optB88-vdW//rev-vdW-DF2 gives CH3C(CH3)NCCH2(a) → CH3C(CH3)NC(a) + CH2(a), NiSi(111), Ni/Si termination (remark: the same calculation in rev-vdW-DF2 missed its lab check) an energy barrier for the surface reaction from the adsorbed initial state of 0.77 eV.
CCSD(T)//ωB97X-D3(BJ) predicts that the gas-phase dissociation ZrO(OH) → Zr(OH) + O (remark: not checked against measurements) has a dissociation energy at 0 K of 7.65 eV.
transition-state theory on optB88-vdW//r²SCAN+rVV10 gives the reaction RuCpEt(CO)2 → Ru(C5H5)Et(CO)* + CO (RuCpEt(CO)2 = dicarbonyl(cyclopentadienyl)(ethyl)ruthenium) on AlN(0001) with 3/4 ML NH2 and 1/4 ML NH3 on the top-layer Al atoms (10 Pa gas pressure, 1.00 nm² cell) (remark: r2SCAN+rVV10 missed its lab check on sticking probabilities; a lower path may exist; the polar slab has an unscreened field) a log10 of the site-normalised net rate (s⁻¹) at 150 °C, parallel reactions not considered of -16.5, a log10 of the site-normalised net rate (s⁻¹) at 250 °C, parallel reactions not considered of -13.4, a log10 of the site-normalised net rate (s⁻¹) at 350 °C, parallel reactions not considered of -11.2 and a log10 of the site-normalised net rate (s⁻¹) at 450 °C, parallel reactions not considered of -9.6.
r²SCAN+rVV10 predicts that the reaction Si(nBu)(OH)3 → C4H11O3Si* + H* (by O-H scission; Si(nBu)(OH)3 = butyltrihydroxysilane) on clean (0001) facet of Ru (1.01 nm² supercell) has a qB(reacting O, TS) from Bader charge analysis of -1.40 e and a qB(reacting H, TS) from Bader charge analysis of 0.18 e.
PBEsol predicts that S impurity at the Σ5 (210)[001] symmetric tilt grain boundary in face-centered cubic Ag (Γ = 1/0.75 atoms/nm²) (remark: the same calculation in r2SCAN missed its lab check) has a segregation energy at the most stable site, relative to a substitutional site in bulk Ag (negative = favorable segregation) of -0.64 eV.
r2SCAN predicts that an O atom (bonded to 1 In and 2 Zn; 1.75 Å from the defect) at interstitial H (charge +1; as a hydroxyl; nearest metals Zn at 2.5 Å, In at 2.6 Å, Zn at 2.6 Å, Zn at 2.6 Å and Zn at 2.6 Å) in a-In-Zn-O (cation ratio In:Zn = 1:3) (remark: not checked against measurements; a learned potential made the glass; without the cell's charged background, about 0.2 eV higher per unit of positive charge; with the core hole its sign may differ) has an O 1s XPS binding energy shift (initial-state approximation) referenced to the mean of all O sites in the defect-free film of 0.12 eV and an initial-state O 1s core-level binding energy shift relative to the same atom in the defect-free structure of 0.26 eV.
LAK ΔSCF on r²SCAN geometries predicts that an O atom (bonded to 2 Hf at 1.91 to 1.97 Å with an angle of 135°; 4.7 Å into the amorphous HfO2 from the electrode's outer plane) in a stack of TiN(001)/a-HfO2/a-SiO2/TiN(001) with 1.7 nm⁻² of excess O (remark: atoms' shifts narrowly missed their lab check; one small model of the interface; the oxide's binding energies are probably too high) has an O 1s BE (vs. EF, calibrated to one measured line) of 530.99 eV.
r2SCAN predicts that a Zn atom (bonded to 4 O; 2.98 Å from the defect) at an O vacancy holding two H (charge +2; as one H on metal and a hydroxyl; the missing O was bonded to 2 Ga and 1 Zn; nearest metals Ga at 1.7 Å, Zn at 1.9 Å, Ga at 2.5 Å, Ga at 3.1 Å and In at 3.5 Å) in amorphous In-Ga-Zn oxide (In:Ga:Zn = 1:3:2) (remark: not checked against measurements; a learned potential made the glass; without the cell's charged background, about 0.2 eV higher per unit of positive charge; with the core hole its sign may differ) has a Zn 1s XPS binding energy shift (initial-state approximation) referenced to the mean of all Zn sites in the defect-free film of 0.07 eV and an initial-state Zn 1s core-level binding energy shift relative to the same atom in the defect-free structure of 0.76 eV.
r²SCAN ΔSCF on r²SCAN+rVV10 geometries predicts that a Si atom (in Cl2HSi; bonded to H and 2 Cl, and to O of the surface) of reacted SiHCl3 (split into Cl2HSi (on O and Zr) and Cl (on Zr)) on pristine (-111) facet of m-ZrO2 (surface coverage 0.75 nm⁻²) (remark: its lab check passed, but had no case like this; other products may be lower) has a Si 2p3/2 BE (vs. E_vac of the adsorbate-free surface, one-point calibration to experiment) of 108.19 eV.
transition-state theory on r²SCAN+rVV10 gives the reaction C4H12NOSi* + H2 → C4H13NOSi + H* at a full inhibitor layer of bis(dimethylamino)dimethylsilane (bound by SiMe2(NMe2)2 + H* → SiC4H12N* + C2H7N; 1.7 per nm²) on amorphous HfO2 with 6.7 OH/nm² (10 Pa gas pressure, 1.19 nm² cell) (remark: this method missed its lab check on layers' densities and losses; one patch of a glass that a learned potential made) a log10 of the site-normalised net rate (s⁻¹) at 150 °C, parallel reactions not considered of -21.5, a log10 of the site-normalised net rate (s⁻¹) at 250 °C, parallel reactions not considered of -15.7, a log10 of the site-normalised net rate (s⁻¹) at 350 °C, parallel reactions not considered of -11.9 and a log10 of the site-normalised net rate (s⁻¹) at 450 °C, parallel reactions not considered of -9.2.
rev-vdW-DF2//r²SCAN+rVV10 predicts that the etch step (*Ge)2GeCl2 → the surface without it + GeCl2(g) (GeCl2 leaving; once the site has reacted with 1 Cl2) on Si0.5Ge0.5(100)-(2×1) with one Cl per dimer atom (at a site where one Ge atom starts bonded to Cl at 2.14, Cl at 2.25, Ge at 2.43, Ge at 2.53 Å, 1.22 nm² cell) (remark: r2SCAN+rVV10 missed its lab check on barriers; a lower path may exist; includes the strain of a crowded layer; one random arrangement of the alloy) has an Ea from the initial state of the path of 0.52 eV, an energy barrier of the back reaction from an intermediate of 0.62 eV and an effective activation energy Ea,eff (largest uphill climb from any state to a later one, desorption included) of 0.52 eV.
r²SCAN+rVV10 predicts that the Al(111)/w-Al0.67Sc0.33N(0001)/Al(111) capacitor in short circuit (8 cation planes thick, ordered alloy with zigzag chains of the rarer cation, fcc Al strained to fit the film, abrupt single-domain model, with 1/3 N added for each outermost cation at its top interface, polarized away from the top interface) (remark: the same calculation in HSE06 missed its lab check; an electrode reconstructed) has an n-type Schottky barrier with polarisation pointing away from the interface of 0.84 eV, an electron barrier Φe at the interface with positive bound polarization charge of 1.14 eV, a φBp at the interface where P points from the electrode into the film of 2.52 eV and a depth of the valence-band maximum below the electrode Fermi level (P toward the interface) of 2.22 eV.